DFT results

Task: estimate the a collision-limit estimate on ωB97M(2)//PBE0-D3(BJ) result for the gas-phase reaction RhCp(C2Me2)(CO) → RhCp(C2Me2) + CO (C2Me2: 2-butyne) (remark: not checked against measurements).
Answer: log10 of the upper-bound first-order rate constant (s⁻¹) in the high-pressure limit at 200 °C 4.5, log10 of the upper-bound first-order rate constant (s⁻¹) in the high-pressure limit at 300 °C 6.7 and log10 of the upper-bound first-order rate constant (s⁻¹) in the high-pressure limit at 400 °C 8.3

Task: estimate the HSE06-D3(BJ)//r2SCAN+rVV10 result for the ligand transfer F* + Hacac → acac* + HF, which hands acac to a top Hf atom (originally bonded to 6 F) on HfF4(100) facet (1.52 nm² cell) (remark: not checked against measurements).
Answer: E_ads before reaction (negative = bound) -1.89 eV, energy of the separated products relative to the separated reactants -1.14 eV, ΔE_rxn (separated reactants → adsorbed products, before desorption) -1.46 eV, energy of the desorbed gaseous product relative to its adsorbed state 0.32 eV and energy change of reaction at infinite separation of reactants and products, using the lowest-energy form of the surface found -1.23 eV

Q: What does r2SCAN with HSE06 band edges give for the Ti interstitial in monoclinic HfO2 (in the growth that favours it most, with chemical potentials relative to the elements of -0.21 eV for Ti) (remark: a lower state may be missing; not checked against measurements)?
A: The ΔEf(q = +2) with the Fermi energy at the VBM is -4.85 eV, the ΔEf(q = +1) with the Fermi energy at the VBM is -0.87 eV, the ΔEf(q = 0) with the Fermi energy at the VBM is 3.85 eV, the ΔEf(q = -1) with the Fermi energy at the VBM is 8.81 eV and the ΔEf(q = -2) with the Fermi energy at the VBM is 14.15 eV.

Task: estimate the PBE0-D4//rev-vdW-DF2 result for solid Ir(acac)3 (molecular crystal, space group P21/c, 4 formula units per primitive cell, hypothetical packing copied from the Cr analogue) (remark: the same calculation in rev-vdW-DF2 missed its lab check on differences between like compounds; melting and decomposition are ignored; this method overstates metal-organics' vapor pressures, on average over tenfold).
Answer: log₁₀[p_vap(25 °C)/Pa] -3.5, log₁₀[p_vap(125 °C)/Pa] 2.1, log₁₀[p_vap(175 °C)/Pa] 4.0, log₁₀[p_vap(225 °C)/Pa] 5.4 and T_sub at a vapor pressure of 1 Torr 398 K

Task: estimate the LDA result for monoclinic (P21/c) HfO2 with Ce on 6.25% of the cation sites (clamped to the polar phase's (111) plane at +2% biaxial strain, in its own lowest orientation, one quasi-random Hf30Ce2O64 cell) (remark: not checked against measurements).
Answer: energy referenced to the polar Pca21 film -7.4 meV per formula unit

Q: What does rev-vdW-DF2//r2SCAN+rVV10 give for the reaction [C4H7O]* + MoF6 → F* + [C4H7O]MoF5* at a full inhibitor layer of butanal (bound by butanal → C4H7O* + ½ H2; 5.6 per nm²) on bare TiN(100) (1.78 nm² cell) (remark: not checked against measurements; its electronic state is in doubt; other bonds change too)?
A: The ΔEr for forming the adsorbed products from the non-interacting reactants is -1.79 eV.

Task: estimate the r2SCAN-D4//ωB97X-D3(BJ) result for gaseous W(PF3) (name: (trifluorophosphine)tungsten) (remark: not checked against measurements; a ground state's spin is unsure; lacks the spin-orbit correction).
Answer: vertical detachment energy of the anion 1.88 eV

Task: estimate the PBE0-D3(BJ)/SMD//B3LYP-D4 result for the wet-etch step in which aqueous HF2⁻ breaks the Si-H bond of the silicon model cluster SiH2(SiH3)-H (3 further explicit waters, etchant at 1 mol/L, associative path) (remark: this method missed its lab check).
Answer: overall free-energy barrier ΔG‡ (25 °C, largest climb from the reactants or any earlier minimum) 72.0 kJ mol⁻¹ and log10 of the per-bond transition state theory rate in s⁻¹ at 25 °C in 1 M etchant 0.2